Task: estimate the r2SCAN result for Pt₆CuZn₅ [Immm].
Answer: mean atoms-in-molecules (AIM) charge on Pt -0.63 e, mean atoms-in-molecules (AIM) charge on Cu 0.36 e and mean atoms-in-molecules (AIM) charge on Zn 0.68 e

Q: What does r2SCAN give for Ce₂Pt₂Pb [P4/mbm]?
A: The mean atoms-in-molecules (AIM) charge on Ce is 1.53 e, the mean atoms-in-molecules (AIM) charge on Pt is -1.34 e and the mean atoms-in-molecules (AIM) charge on Pb is -0.39 e.

Q: What does r2SCAN give for Sr₂SnS₅ [P2₁2₁2]?
A: The mean atoms-in-molecules (AIM) charge on Sr is 1.55 e, the mean atoms-in-molecules (AIM) charge on Sn is 1.64 e and the mean atoms-in-molecules (AIM) charge on S is -0.95 e.

Q: What does r²SCAN+U+rVV10 give for Mg4NiO4(OH)2 [P-3m1]?
A: The mean atoms-in-molecules (AIM) charge on Mg is 1.75 e, the mean atoms-in-molecules (AIM) charge on Ni is 1.27 e, the mean atoms-in-molecules (AIM) charge on O is -1.56 e and the mean atoms-in-molecules (AIM) charge on H is 0.56 e.

Q: What does r2SCAN give for BaRhZn [P4/nmm]?
A: The mean atoms-in-molecules (AIM) charge on Ba is 1.06 e, the mean atoms-in-molecules (AIM) charge on Rh is -0.82 e and the mean atoms-in-molecules (AIM) charge on Zn is -0.24 e.

Task: estimate the r2SCAN result for Pd₄Ag₃Au [I4/mmm].
Answer: mean atoms-in-molecules (AIM) charge on Pd -0.08 e, mean atoms-in-molecules (AIM) charge on Ag 0.17 e and mean atoms-in-molecules (AIM) charge on Au -0.19 e

Q: What does r2SCAN give for SrAg₂Zn₄ [I4/mmm]?
A: The mean atoms-in-molecules (AIM) charge on Sr is 1.30 e, the mean atoms-in-molecules (AIM) charge on Ag is -0.35 e and the mean atoms-in-molecules (AIM) charge on Zn is -0.15 e.

Q: What does r²SCAN+rVV10 give for Bi₃Te [Pmm2]?
A: The mean atoms-in-molecules (AIM) charge on Bi is 0.16 e and the mean atoms-in-molecules (AIM) charge on Te is -0.47 e.

Task: estimate the r2SCAN result for hexagonal tungsten bronze-type aluminum fluoride.
Answer: mean atoms-in-molecules (AIM) charge on Al 2.66 e and mean atoms-in-molecules (AIM) charge on F -0.89 e

Q: What does r2SCAN give for SrPd₈Zn₄ [I4/mmm]?
A: The mean atoms-in-molecules (AIM) charge on Sr is 1.38 e, the mean atoms-in-molecules (AIM) charge on Pd is -0.36 e and the mean atoms-in-molecules (AIM) charge on Zn is 0.37 e.

Q: What does r2SCAN give for Li₄Mg₂HgGa [P4̄m2]?
A: The mean atoms-in-molecules (AIM) charge on Li is 0.85 e, the mean atoms-in-molecules (AIM) charge on Mg is 1.24 e, the mean atoms-in-molecules (AIM) charge on Hg is -2.87 e and the mean atoms-in-molecules (AIM) charge on Ga is -2.98 e.

Task: estimate the r2SCAN result for β-hafnium molybdate [C2/c].
Answer: mean atoms-in-molecules (AIM) charge on Hf 2.79 e, mean atoms-in-molecules (AIM) charge on Mo 2.79 e and mean atoms-in-molecules (AIM) charge on O -1.05 e

Task: estimate the r2SCAN result for Ti5W [P-62m].
Answer: mean atoms-in-molecules (AIM) charge on Ti 0.60 e and mean atoms-in-molecules (AIM) charge on W -3.01 e

Q: What does r2SCAN give for NaTlMg₂F₆ [P4/mmm]?
A: The mean atoms-in-molecules (AIM) charge on Na is 0.93 e, the mean atoms-in-molecules (AIM) charge on Tl is 0.86 e, the mean atoms-in-molecules (AIM) charge on Mg is 1.79 e and the mean atoms-in-molecules (AIM) charge on F is -0.90 e.

Q: What does r²SCAN+rVV10 give for C₁₂H₁₂CdI₂N₆ [P1̄]?
A: The mean atoms-in-molecules (AIM) charge on Cd is 1.02 e, the mean atoms-in-molecules (AIM) charge on C is 0.48 e, the mean atoms-in-molecules (AIM) charge on N is -1.13 e, the mean atoms-in-molecules (AIM) charge on H is 0.09 e and the mean atoms-in-molecules (AIM) charge on I is -0.53 e.

Q: What does r2SCAN give for La3Zn4In2 [C2/m]?
A: The mean atoms-in-molecules (AIM) charge on La is 1.37 e, the mean atoms-in-molecules (AIM) charge on Zn is -0.59 e and the mean atoms-in-molecules (AIM) charge on In is -0.88 e.

Q: What does r2SCAN give for Ca₂Au₉Sn [R3̄m]?
A: The mean atoms-in-molecules (AIM) charge on Ca is 1.46 e, the mean atoms-in-molecules (AIM) charge on Au is -0.37 e and the mean atoms-in-molecules (AIM) charge on Sn is 0.44 e.

Q: What does r2SCAN give for Mn₃Rh₄Sn [I4/mmm]?
A: The mean atoms-in-molecules (AIM) charge on Mn is 0.84 e, the mean atoms-in-molecules (AIM) charge on Rh is -0.80 e and the mean atoms-in-molecules (AIM) charge on Sn is 0.68 e.

Q: What does r²SCAN+U give for Sr₂TaVO₆ [I4/m]?
A: The mean atoms-in-molecules (AIM) charge on Sr is 1.63 e, the mean atoms-in-molecules (AIM) charge on Ta is 2.96 e, the mean atoms-in-molecules (AIM) charge on V is 1.99 e and the mean atoms-in-molecules (AIM) charge on O is -1.37 e.

Task: estimate the r2SCAN result for YPd₇Ga₂ [I4/mmm].
Answer: mean atoms-in-molecules (AIM) charge on Y 1.74 e, mean atoms-in-molecules (AIM) charge on Pd -0.43 e and mean atoms-in-molecules (AIM) charge on Ga 0.64 e

Task: estimate the r²SCAN+rVV10 result for C₃H₁₀Cl₂N₂O₄ [P1̄].
Answer: mean atoms-in-molecules (AIM) charge on C 0.27 e, mean atoms-in-molecules (AIM) charge on H 0.18 e, mean atoms-in-molecules (AIM) charge on O -1.06 e, mean atoms-in-molecules (AIM) charge on N -0.73 e and mean atoms-in-molecules (AIM) charge on Cl 1.54 e

Task: estimate the r2SCAN result for Hf2Fe2CoRhAl2 [P-4m2].
Answer: mean atoms-in-molecules (AIM) charge on Hf 1.50 e, mean atoms-in-molecules (AIM) charge on Fe -1.13 e, mean atoms-in-molecules (AIM) charge on Co -1.60 e, mean atoms-in-molecules (AIM) charge on Rh -2.24 e and mean atoms-in-molecules (AIM) charge on Al 1.55 e

Task: estimate the r2SCAN result for Sr₆Ag₂Ga [Fmmm].
Answer: mean atoms-in-molecules (AIM) charge on Sr 1.00 e, mean atoms-in-molecules (AIM) charge on Ag -1.93 e and mean atoms-in-molecules (AIM) charge on Ga -2.12 e

Task: estimate the r²SCAN+rVV10 result for C₁₀H₁₅As₅Cu₂FeI₂ [P1̄].
Answer: mean atoms-in-molecules (AIM) charge on Fe 0.60 e, mean atoms-in-molecules (AIM) charge on Cu 0.39 e, mean atoms-in-molecules (AIM) charge on C -0.06 e, mean atoms-in-molecules (AIM) charge on As -0.08 e, mean atoms-in-molecules (AIM) charge on H 0.03 e and mean atoms-in-molecules (AIM) charge on I -0.43 e